- CaAgRhH6 [F-43m], +0.75% uniaxial strain along [001]: DFT-LDA total energy per atom referenced to zero strain 0.122 meV per atom, uniaxial stress (+ tensile, − compressive) 0.586 GPa
- AsF<sub>3</sub> [#33], at 3 GPa: rVV10 lowest zone-center optical phonon frequency (negative if imaginary) 45.75 cm^-1
- SrMgZnAl<sub>2</sub> [#44]: DFT (PBEsol) ΔH<sub>f</sub> -0.21 eV atom⁻¹
- Pb2Sn2S3Se [R3m]: DFT (PBEsol) lattice parameter a 4.150 Å, unit-cell parameter c 40.62 Å, density 6.799 g/cc, average nearest-neighbour interatomic distance 2.907 Å
- Cd<sub>2</sub>Cu<sub>2</sub>SiGe [#187]: HSE06 hybrid DFT lowest zone-center optical phonon frequency (negative if imaginary) -47.59 cm^-1
- ZrTi<sub>3</sub>B<sub>4</sub> [#25]: HSE06 hybrid DFT theoretical band gap E<sub>g</sub> 0.00 eV
- CsMgAuSeS [#12]: DFT-LDA theoretical band gap E<sub>g</sub> 2.12 eV
- MgCu<sub>2</sub>Ga [#123], +1.2% shear strain between [100] and [001]: DFT (PBEsol) lowest zone-center optical phonon frequency (negative if imaginary) 86.18 cm^-1